Simulation summary

K4Nb6O17 (Pna21) was studied in rVV10, where its formation energy per atom equals -2.8 eV atom⁻¹.